Relaxed structures from a DFT study of Ge on In's site at the In core of the 90° Shockley partial in InP (F-43m)

They can include metastable forms and reference structures, such as a clean host or a free molecule. Learned potentials proposed many of the starting structures, and made any amorphous part.

The defect in the dipole's cell (GeIn287P288, charge -1), relaxed in r2SCAN:
576
Lattice="20.4103 -20.5032 0.021 22.9027 20.5032 -0.0398 0 0 16.707" pbc="T T T"
P 21.232 -17.527 0.021
In 23.619 -16.663 0.021
P 16.276 -14.101 0.03
In 18.689 -13.246 0.025
P 11.421 -10.682 0.036
P 18.671 -10.682 0.015
In 13.84 -9.801 0.013
In 21.083 -9.827 0.008
P 21.13 -7.267 0.003
In 30.658 -6.495 0.001
In 8.965 -6.369 0.027
In 16.332 -6.395 0.002
P 8.882 -3.8 0.025
In 3.974 -2.992 0.021
P 3.609 -0.44 0.038
P 39.68 -0.434 -0.011
In 1.158 0.423 -0.003
In 8.24 0.509 0.04
P 36.866 2.929 0.018
P 7.948 3.043 0.001
In 39.268 3.831 0.006
In 10.324 3.918 -0.011
In 17.373 3.894 -0.01
P 31.89 6.349 0.032
P 17.441 6.44 -0.002
P 24.603 6.416 -0.016
In 34.32 7.226 0.021
In 12.673 7.276 -0.015
In 19.83 7.292 -0.013
In 27.029 7.256 -0.01
P 12.653 9.807 -0.019
P 19.837 9.843 -0.003
P 27.06 9.822 -0.007
In 15.046 10.661 0.023
In 22.235 10.698 -0.011
In 29.48 10.678 0.011
P 29.453 13.249 -0.006
P 22.183 13.254 -0.009
In 17.358 14.109 0.014
In 24.587 14.103 -0.013
P 24.467 16.661 -0.023
In 19.594 17.524 -0.001
P 37.634 -3.851 0.054
In 33.001 -3.061 0.138
In 37.2 0.343 0.075
In 14.454 0.604 0.097
In 31.894 3.759 0.085
P 14.991 13.2 0.069
P 33.662 -0.704 0.524
In 12.016 0.567 1.574
P 12.758 -3.719 1.948
In 12.674 -6.303 2.041
P 29.979 -0.509 1.995
P 22.94 -0.429 2.043
In 25.397 0.431 1.964
P 25.713 2.982 2.043
In 28.18 3.799 2.043
In 9.075 7.296 2.041
P 22.897 20.061 2.038
P 17.627 -17.513 2.122
In 20.028 -16.658 2.113
P 19.917 -14.099 2.106
P 27.089 -14.044 2.075
In 15.023 -13.278 2.121
In 22.317 -13.245 2.098
P 15.034 -10.689 2.107
P 22.283 -10.689 2.092
P 29.459 -10.673 2.072
In 31.871 -9.874 2.083
In 10.217 -9.778 2.125
In 17.459 -9.827 2.105
In 24.68 -9.825 2.087
P 17.513 -7.257 2.105
P 24.707 -7.273 2.081
P 31.857 -7.347 2.072
P 10.235 -7.184 2.112
In 19.94 -6.404 2.093
In 27.109 -6.43 2.071
P 27.196 -3.878 2.059
P 5.236 -3.818 2.119
P 20.093 -3.843 2.093
In 22.52 -2.969 2.068
In 29.593 -3.042 2.055
In 7.655 -2.915 2.14
In 15.283 -2.914 2.059
In 36.484 -2.875 2.147
P 15.851 -0.417 2.058
In 4.811 0.434 2.132
In 18.239 0.422 2.084
In 40.881 0.434 2.058
P 4.396 2.976 2.085
P 11.429 3.032 2.067
P 18.504 2.979 2.075
In 35.579 3.652 2.136
In 6.742 3.922 2.069
In 13.796 3.938 2.057
In 20.897 3.857 2.069
P 35.516 6.283 2.097
P 21.003 6.415 2.075
P 28.249 6.375 2.068
P 13.848 6.472 2.084
In 30.688 7.218 2.127
In 16.251 7.277 2.086
In 23.407 7.28 2.072
P 16.246 9.82 2.102
P 23.437 9.84 2.078
P 30.709 9.808 2.097
In 18.632 10.691 2.084
In 25.849 10.694 2.079
P 18.575 13.239 2.087
P 25.815 13.258 2.078
In 20.963 14.1 2.079
In 28.231 14.12 2.084
P 20.836 16.649 2.069
In 23.221 17.51 2.062
In 34.223 -6.434 2.19
P 7.269 -0.368 2.212
P 36.04 -0.393 2.188
P 33.056 2.835 2.205
P 34.151 -3.909 2.269
In 32.392 0.315 2.422
P 12.345 -0.453 3.912
In 28.811 0.419 4.023
P 30.65 -4.062 4.12
In 26.081 -2.992 4.149
In 11.637 -2.912 4.108
P 26.417 -0.445 4.123
In 37.427 0.415 4.083
P 14.932 2.973 4.127
In 24.506 3.85 4.133
In 10.266 3.968 4.14
P 10.265 6.501 4.132
In 27.038 7.269 4.149
P 21.228 -17.52 4.204
In 23.619 -16.659 4.196
P 16.298 -14.08 4.205
P 23.513 -14.105 4.188
In 18.71 -13.235 4.195
In 25.901 -13.238 4.181
P 11.421 -10.691 4.205
P 18.683 -10.676 4.189
P 25.858 -10.692 4.175
In 28.256 -9.861 4.162
In 13.832 -9.773 4.186
In 21.094 -9.825 4.183
P 21.135 -7.268 4.178
P 28.251 -7.326 4.159
P 13.857 -7.184 4.165
In 30.665 -6.576 4.159
In 16.306 -6.363 4.187
In 23.541 -6.402 4.169
In 9.027 -6.253 4.199
P 37.704 -3.864 4.183
P 16.423 -3.798 4.189
P 23.672 -3.848 4.161
P 9.063 -3.642 4.2
In 3.937 -2.997 4.193
In 18.891 -2.963 4.172
P 3.556 -0.451 4.16
P 19.328 -0.429 4.217
P 39.851 -0.433 4.208
In 1.146 0.432 4.164
In 14.742 0.401 4.184
In 21.766 0.438 4.152
P 29.36 2.937 4.162
P 22.081 2.988 4.151
P 36.916 2.966 4.222
P 7.883 3.109 4.154
In 17.32 3.84 4.155
In 39.309 3.86 4.176
P 31.888 6.316 4.23
P 17.412 6.397 4.171
P 24.615 6.415 4.152
In 34.316 7.216 4.173
In 12.667 7.304 4.168
In 19.806 7.264 4.162
P 12.652 9.838 4.165
P 19.824 9.818 4.167
P 27.079 9.842 4.161
In 15.055 10.657 4.19
In 22.222 10.683 4.166
In 29.503 10.717 4.174
P 15.024 13.192 4.222
P 22.171 13.238 4.167
P 29.508 13.303 4.165
In 17.392 14.098 4.181
In 24.572 14.09 4.164
P 24.441 16.646 4.157
In 19.66 17.522 4.173
In 31.881 3.714 4.287
In 32.952 -3.101 4.376
In 8.382 0.591 4.351
P 32.284 -0.616 5.011
In 10.852 0.599 5.656
P 30.215 -0.632 5.892
P 27.207 -3.895 6.239
In 29.61 -3.118 6.194
In 22.511 -2.974 6.247
P 36.253 -0.459 6.181
In 25.312 0.46 6.222
P 11.441 3.043 6.185
P 18.481 2.977 6.249
P 25.681 3.002 6.236
In 20.889 3.845 6.237
In 13.832 3.864 6.226
In 28.13 3.852 6.214
P 13.845 6.416 6.234
P 20.996 6.405 6.249
P 28.231 6.413 6.248
In 9.069 7.302 6.226
In 23.403 7.265 6.239
In 25.842 10.673 6.249
In 28.213 14.089 6.245
P 17.633 -17.503 6.315
In 20.036 -16.648 6.301
P 19.919 -14.091 6.289
P 27.09 -14.058 6.28
In 15.072 -13.217 6.29
In 22.323 -13.242 6.28
P 22.287 -10.685 6.273
P 29.458 -10.663 6.257
P 15.049 -10.643 6.279
In 31.866 -9.855 6.275
In 10.216 -9.782 6.287
In 17.476 -9.81 6.275
In 24.686 -9.823 6.265
P 24.714 -7.272 6.258
P 31.857 -7.321 6.272
P 10.23 -7.191 6.282
P 17.521 -7.249 6.265
In 34.249 -6.486 6.332
In 19.945 -6.401 6.263
In 27.12 -6.446 6.255
In 12.668 -6.309 6.28
P 5.203 -3.858 6.27
P 20.087 -3.845 6.254
P 12.737 -3.724 6.29
In 36.537 -3.007 6.27
In 7.609 -2.936 6.261
In 15.242 -2.914 6.301
P 6.99 -0.445 6.258
P 22.902 -0.433 6.251
In 4.627 0.428 6.282
In 18.106 0.433 6.305
In 40.965 0.457 6.281
P 4.384 2.983 6.27
In 35.678 3.843 6.296
In 6.749 3.899 6.257
P 35.562 6.41 6.276
In 30.673 7.244 6.285
In 16.237 7.262 6.258
P 16.242 9.809 6.275
P 23.43 9.825 6.252
P 30.701 9.824 6.266
In 18.634 10.669 6.258
P 18.588 13.216 6.259
P 25.799 13.234 6.25
In 20.973 14.089 6.264
P 20.853 16.64 6.264
In 23.236 17.51 6.258
P 22.964 20.068 6.259
P 34.205 -3.947 6.408
P 15.642 -0.377 6.424
P 33.252 2.924 6.395
In 33.917 0.432 6.709
P 10.572 -0.432 8.024
In 29.112 0.434 8.099
P 26.614 -0.43 8.217
P 28.312 -7.273 8.346
In 23.545 -6.396 8.344
P 30.794 -3.866 8.322
P 23.688 -3.837 8.33
In 18.913 -2.983 8.35
In 26.099 -2.959 8.308
In 11.273 -2.899 8.277
P 39.785 -0.446 8.349
In 8.193 0.42 8.298
In 21.726 0.445 8.326
In 37.378 0.392 8.263
P 7.948 2.984 8.313
P 22.056 2.992 8.337
P 29.394 2.976 8.274
P 14.995 3.087 8.338
In 10.299 3.925 8.264
In 17.373 3.895 8.342
In 24.48 3.863 8.322
P 17.437 6.44 8.346
P 24.593 6.419 8.338
P 10.262 6.459 8.302
In 12.67 7.262 8.317
In 19.829 7.287 8.341
In 27.019 7.258 8.341
P 12.655 9.798 8.324
P 27.05 9.821 8.346
In 22.234 10.686 8.346
P 29.44 13.236 8.342
In 17.395 14.047 8.35
In 24.584 14.088 8.345
P 24.461 16.644 8.347
P 21.24 -17.517 8.395
In 23.626 -16.649 8.378
P 16.283 -14.085 8.385
P 23.525 -14.093 8.372
In 18.7 -13.237 8.376
In 25.908 -13.202 8.359
P 11.416 -10.666 8.387
P 18.676 -10.674 8.367
P 25.883 -10.656 8.356
In 13.836 -9.786 8.375
In 21.089 -9.822 8.359
In 28.291 -9.825 8.354
P 21.135 -7.262 8.353
P 13.879 -7.207 8.362
In 8.951 -6.386 8.37
In 16.325 -6.393 8.36
In 30.713 -6.426 8.351
P 37.696 -3.913 8.364
P 8.859 -3.826 8.358
P 16.467 -3.839 8.353
In 3.967 -3.01 8.372
P 3.562 -0.465 8.409
P 19.315 -0.445 8.361
In 1.156 0.435 8.413
P 36.895 2.938 8.385
In 31.887 3.766 8.415
In 39.302 3.854 8.365
P 31.886 6.354 8.376
In 34.31 7.248 8.36
P 19.834 9.838 8.352
In 15.049 10.645 8.364
In 29.472 10.67 8.355
P 15.009 13.187 8.407
P 22.181 13.241 8.355
In 19.645 17.499 8.351
In 33.206 -3.079 8.574
In 14.515 0.578 8.565
P 33.95 -0.612 9.19
In 12.01 0.6 9.851
P 35.977 -0.614 10.164
P 12.723 -3.65 10.341
P 29.992 -0.495 10.267
In 25.376 0.445 10.307
P 11.451 3.064 10.337
P 27.102 -14.075 10.437
P 22.286 -10.683 10.446
P 29.459 -10.712 10.438
In 31.863 -9.9 10.427
In 24.684 -9.819 10.44
P 31.845 -7.37 10.422
P 24.717 -7.267 10.43
In 19.939 -6.408 10.442
In 27.12 -6.422 10.422
In 12.662 -6.25 10.419
P 27.217 -3.867 10.396
P 20.09 -3.849 10.439
In 22.513 -2.969 10.412
In 29.617 -3.039 10.394
In 15.268 -2.93 10.422
P 22.933 -0.429 10.387
P 4.416 2.976 10.444
P 18.484 2.984 10.442
P 25.704 2.992 10.393
In 28.167 3.814 10.392
In 6.776 3.89 10.37
In 20.884 3.856 10.433
In 13.818 3.959 10.404
P 35.505 6.313 10.439
P 20.995 6.414 10.435
P 28.243 6.387 10.42
P 13.849 6.486 10.427
In 9.095 7.248 10.414
In 16.255 7.275 10.437
In 23.401 7.273 10.432
P 23.43 9.832 10.439
P 30.707 9.821 10.445
In 18.636 10.68 10.446
In 25.844 10.681 10.438
P 25.806 13.243 10.439
In 20.966 14.09 10.444
In 28.222 14.092 10.439
P 20.836 16.644 10.448
In 23.223 17.505 10.431
P 22.87 20.056 10.439
P 17.637 -17.508 10.485
In 20.039 -16.648 10.479
P 19.916 -14.093 10.464
In 15.023 -13.27 10.472
In 22.317 -13.238 10.453
P 15.031 -10.684 10.463
In 10.217 -9.767 10.478
In 17.459 -9.828 10.457
P 17.513 -7.261 10.456
P 10.235 -7.175 10.46
In 34.229 -6.543 10.546
P 5.218 -3.847 10.475
In 36.514 -3.124 10.47
In 7.65 -3.01 10.494
P 7.193 -0.458 10.466
P 15.831 -0.436 10.512
In 4.733 0.428 10.464
In 18.223 0.43 10.482
In 40.862 0.443 10.464
In 35.545 3.705 10.451
In 30.678 7.236 10.466
P 16.248 9.815 10.45
P 18.578 13.229 10.457
P 33.023 2.881 10.561
P 34.166 -4.014 10.696
In 32.309 0.402 10.867
In 28.809 0.417 12.329
P 26.419 -0.442 12.448
P 11.969 -0.205 12.404
P 23.508 -14.107 12.542
In 18.689 -13.252 12.549
In 25.898 -13.249 12.528
P 18.672 -10.69 12.541
P 25.854 -10.703 12.526
In 28.254 -9.882 12.519
In 13.829 -9.763 12.541
In 21.083 -9.834 12.533
P 21.131 -7.276 12.525
P 28.24 -7.345 12.512
P 13.857 -7.172 12.518
In 30.655 -6.604 12.515
In 16.312 -6.37 12.541
In 23.535 -6.405 12.514
P 30.624 -4.089 12.463
P 23.667 -3.85 12.499
P 16.432 -3.81 12.54
P 9.077 -3.657 12.55
In 18.898 -2.973 12.524
In 26.073 -2.988 12.478
In 11.618 -2.752 12.497
P 3.565 -0.459 12.542
P 39.569 -0.438 12.469
In 21.792 0.437 12.509
In 37.07 0.407 12.47
P 29.349 2.939 12.502
P 14.885 2.974 12.5
P 22.082 2.989 12.507
P 36.849 2.964 12.527
P 7.942 3.127 12.517
In 10.387 3.828 12.493
In 17.287 3.827 12.524
In 24.507 3.85 12.492
In 39.281 3.83 12.519
P 10.281 6.387 12.502
P 17.402 6.389 12.529
P 24.616 6.414 12.51
In 34.31 7.229 12.533
In 12.655 7.288 12.513
In 19.797 7.26 12.524
In 27.041 7.266 12.511
P 12.639 9.818 12.514
P 19.818 9.818 12.535
P 27.081 9.838 12.519
In 15.052 10.612 12.549
In 22.218 10.679 12.528
In 29.504 10.714 12.531
P 22.168 13.237 12.534
P 29.511 13.3 12.521
In 24.571 14.086 12.525
P 24.441 16.644 12.524
In 19.614 17.524 12.525
P 21.242 -17.523 12.563
In 23.63 -16.657 12.551
P 16.272 -14.107 12.555
P 11.42 -10.68 12.559
In 9.034 -6.269 12.555
P 37.669 -3.879 12.597
In 3.941 -3.011 12.554
P 19.366 -0.443 12.567
In 1.14 0.426 12.552
In 14.551 0.399 12.551
In 7.943 0.645 12.568
In 31.844 3.78 12.639
P 31.873 6.361 12.576
P 15.021 13.143 12.592
In 17.379 14.073 12.551
In 32.919 -3.145 12.763
P 32.196 -0.656 13.275
P 30.157 -0.669 14.206
In 29.554 -3.159 14.534
In 20.013 -16.668 14.645
P 19.899 -14.108 14.64
P 27.095 -14.061 14.624
In 22.302 -13.254 14.632
In 15.063 -13.231 14.646
P 15.048 -10.657 14.623
P 22.27 -10.697 14.625
P 29.454 -10.705 14.606
In 31.856 -9.883 14.629
In 17.473 -9.82 14.629
In 24.667 -9.835 14.61
P 31.832 -7.355 14.628
P 17.525 -7.259 14.617
P 24.691 -7.284 14.606
P 10.239 -7.183 14.644
In 27.096 -6.46 14.6
In 19.948 -6.407 14.615
In 12.672 -6.28 14.626
P 20.099 -3.852 14.603
P 27.153 -3.91 14.575
P 5.223 -3.844 14.631
P 12.748 -3.686 14.625
In 7.652 -2.99 14.607
In 22.522 -2.978 14.597
P 36.053 -0.453 14.6
P 22.94 -0.439 14.6
In 4.695 0.429 14.63
In 18.125 0.422 14.63
In 25.353 0.449 14.58
In 40.784 0.425 14.581
P 11.446 2.945 14.626
P 4.409 2.98 14.617
P 18.48 2.972 14.602
P 25.691 2.996 14.589
In 20.886 3.843 14.592
In 28.141 3.836 14.579
In 6.763 3.908 14.646
In 13.809 3.911 14.603
P 13.836 6.449 14.595
P 20.998 6.405 14.605
P 28.239 6.402 14.606
P 35.553 6.394 14.623
In 9.09 7.259 14.576
In 16.242 7.262 14.62
In 23.406 7.265 14.598
P 16.24 9.807 14.644
P 23.436 9.827 14.609
P 30.706 9.833 14.627
In 18.626 10.684 14.622
In 25.849 10.676 14.607
P 18.57 13.235 14.641
P 25.811 13.24 14.607
In 20.956 14.107 14.618
In 28.225 14.095 14.604
P 20.821 16.663 14.617
In 23.21 17.521 14.607
P 22.845 20.071 14.582
P 17.602 -17.518 14.651
In 10.223 -9.779 14.651
In 34.225 -6.527 14.688
In 36.443 -2.987 14.671
In 15.267 -2.906 14.652
P 7.135 -0.447 14.653
P 15.671 -0.376 14.719
P 33.192 2.966 14.713
In 35.63 3.82 14.656
In 30.673 7.253 14.657
P 34.147 -4.007 14.774
Ge 12.103 0.615 14.81
In 33.626 0.451 15.047
P 10.578 -0.407 16.397
In 29.172 0.397 16.491
In 11.303 -2.892 16.632
P 26.646 -0.442 16.58
P 29.407 2.951 16.635
P 23.512 -14.108 16.715
In 25.889 -13.212 16.704
P 25.858 -10.672 16.699
In 28.264 -9.853 16.691
P 28.259 -7.313 16.691
P 13.89 -7.224 16.688
In 23.539 -6.401 16.7
P 30.653 -3.965 16.667
P 16.482 -3.841 16.702
P 23.684 -3.841 16.688
In 18.927 -2.984 16.698
In 26.097 -2.965 16.671
P 19.349 -0.45 16.685
In 21.758 0.44 16.671
P 22.069 2.989 16.683
P 14.991 3.108 16.689
In 24.493 3.858 16.677
P 10.274 6.45 16.669
